DFT results

compound & symmetry & system & functional & remark & result \\
\hline
cyclo[CCHCHCHCH] on Si/Ti-terminated (131)-oriented TiSi$_2$ (C54 structure type, axes chosen so that a < b < c) & - & - & RPBE//rev-vdW-DF2 & the same calculation in rev-vdW-DF2 missed its lab check & energy of formation from CH$_4$(g) and H$_2$(g) 5.82 eV \\
a-GaZnO (Ga:Zn = 2:1) & - & O atom (neighbours Ga at 1.91 Å (which has 3 O), Zn at 1.94 Å (4 O), Zn at 2.11 Å (4 O), Zn at 2.13 Å (4 O); 2.37 Å from the defect) at an O vacancy (charge 0; the missing O was bonded to 2 Ga and 1 Zn; nearest metals Ga at 1.4 Å, Ga at 1.5 Å, Zn at 2.1 Å, Zn at 3.1 Å and Ga at 3.1 Å) & HSE06 on r2SCAN geometries & such values missed their lab check; a learned potential made the glass & NQCC C_Q for ¹⁷O 2.17 MHz; quadrupolar asymmetry parameter η$_Q$ 0.78 \\
clean GaN(10-10) & - & reaction C3H8(g) → CH(CH3)2* + H* (dissociative adsorption; CH(CH3)2 goes to the Ga atom and H to the N atom) at two top atoms that face each other across a trough (bare Ga and bare N), 1.32 nm² cell & HSE06-D3(BJ)//r2SCAN+rVV10 & not checked against measurements & adsorption energy of the reactant before it reacts (negative values mean binding) -0.54 eV; product energy referenced to the separated reactants -1.19 eV \\
I-covered Ru(10$\bar{1}$0) at a coverage of 2.2 I atoms/nm², starting from the clean surface & - & cell area 0.92 nm² & r2SCAN+rVV10 & r2SCAN+rVV10's magnetism here may be an artefact & mean net atomic charge (Bader) of added I with 2 Ru neighbors -0.23 e; d(I-Ru), mean for added I bonded to 2 Ru 2.668 angstrom \\
PtAl & P213 & free-standing 0.73 nm thick (100) film, 6 atomic layers, both faces Al/Pt-terminated and cut 0.92 Å above the next Al/Pt layer, with 4.2 N atoms/nm² adsorbed in an ordered layer on the top face, 300 K, current along the less conductive in-plane <100> axis & RPBE on rescaled r2SCAN geometries & not checked against measurements & ballistic electrical conductance per unit transverse length 2.90 G₀/nm; conductance per unit cross-section in the ballistic limit 0.303 ×10¹⁵ S/m²; bulk-normalized ballistic conductance per area 1.31; conductivity ratio σ/σ$_{bulk}$ assuming equal, constant relaxation times 0.899; G$_{bal}$/G$_{bal}$,clean along the same crystal direction 0.620 \\
rocksalt-structured Zn$_{0.67}$Mg$_{0.33}$O with substitutional Al (8.33% of cation sites) and charge-compensating cation vacancies (4.17% of cation sites) & - & σ = 0, single SQS configuration, Zn$_{26}$Mg$_{16}$Al$_4$O$_{48}$ & r2SCAN+rVV10 & - & effective coordination number of oxygen 5.5; mean bond length around O 2.085 angstrom \\
InP(001) 2×2 surface under H coverage & - & reaction SiH4(g) + H* → SiH3* + H2(g) (exchange with a surface group; the molecule's H atom bonds to the surface group's H atom, and the rest of the molecule stays on the surface) at a surface P atom, a single H on every dimer, surface cell of 1.39 nm² & ωB97M-V//r2SCAN+rVV10 & not checked against measurements & activation barrier relative to the adsorbed state 1.84 eV; transition-state energy relative to the separated reactants 1.48 eV; energy barrier of the reverse surface reaction, from adsorbed products 1.56 eV; effective energy barrier including the desorption step (largest climb from any state to any later state) 1.84 eV \\
o-hafnium oxide & Pca2$_1$ & sodium on the hafnium site, growth conditions chosen to minimise the dopant's formation energy, chemical potentials of -2.32 eV (Na) and -9.15 eV (Hf) referenced to the elements & r2SCAN with HSE06 band edges & not checked against measurements & energy of formation for net charge +1 with the electron chemical potential at the VBM 4.08 eV \\
β-gallium oxide & C2/m & pair made of tin on the gallium site and an oxygen vacancy, Ga site: 4-fold O coordination, mean distance 1.84 Å, O site: 3-fold Ga coordination, mean distance 1.91 Å, net moment 1 μB (q = +2) and 0 μB (q = +1), metastable geometry for q = +2 & HSE06 hybrid DFT & one charge is never the lowest (negative U); the pair isn't bound at some charges; such values missed their lab check & Franck–Condon shift d$_{FC}$ in charge state +2, from the geometry of charge state +1 0.94 eV; Huang–Rhys factor S for relaxation in charge state +2 from the geometry of charge state +1 32; effective phonon energy ħΩ in charge state +2, along the +2/+1 configuration coordinate 23 meV; Franck–Condon shift d$_{FC}$ in charge state +1, from the geometry of charge state +2 1.04 eV; Huang–Rhys factor S for relaxation in charge state +1 from the geometry of charge state +2 33; effective phonon energy ħΩ in charge state +1, along the +2/+1 configuration coordinate 25 meV \\
amorphous Si3N4 with 4.3 NH2 and 4.3 NH per nm² & - & band of the N-H stretch of NH bonded to two Si (one mode per cell) at the reacting site before the step N-H* + SiMe3(NMe2) → N-SiMe3* + HNMe2, 1.2 nm² cell & rev-vdW-DF2 & not checked against measurements; one small patch, and a learned potential made the glass & infrared intensity per cell for polarization perpendicular to the surface 1.1 km/mol \\
monoclinic ZrO2 & P21/c & Mg on Zr's site next to Ta on Zr's site, charge 0, spin 1/2, about C1 symmetry, nucleus: Mg with 6 O at 2.08 to 2.24 Å, part of the defect, 2.18 Å from the atom with the most spin & HSE06 hybrid DFT & this charge is never the stable one; the sign means little, as η is near 1 & ²⁵Mg nuclear quadrupole coupling constant -4.72 MHz; electric field gradient asymmetry parameter 0.90 \\
borophosphosilicate glass with three B and two P to 14 Si (modelled as Si28B6P4O75) & - & reaction P=O + HCl → P(Cl)-OH of one molecule with one P=O bond, at one 1.45 Å bond picked for a low transition state, with the attacked P bonded to 4 O, and the double bond's O to 1 P & PBE0-D3(BJ) on r2SCAN+rVV10 geometries & the same calculation in r2SCAN+rVV10 missed its lab check on reaction energies; the glass is a bond-switching model & ΔE$_r$ with respect to the isolated gas molecule and the empty glass host (exothermic if < 0) 0.36 eV \\